Computed values

compound, space group, system, functional, remark, result
Sn3GeSSe7, Cm, "Sb substituting for Se (site 6 of 7), 1 in 21", r²SCAN+D3(BJ), -, substitution energy 1.90 eV
La₄CSe₃, P2/c, "V_Se⁰ defect (site 3 of 3), 32-atom cell, chemical potentials of the pure elements", PET-OMat-S (machine-learned potential), -, defect formation enthalpy ΔH_f 4.44 eV
Ba₂ZnBi₂, C2/c, "S_Bi defect, 1-in-12 replacement", DFT-HSE06, -, calculated largest energy gap near the Fermi level 0.560 eV; calculated energy gap between occupied and unoccupied states 0.000 eV
(101)-oriented Nb₄GaGe surface, P4/mcc, 4.0 Å slab, r²SCAN+SOC, doubtful: it includes the strain energy of another functional's geometry, E_surf 2.04 J/m2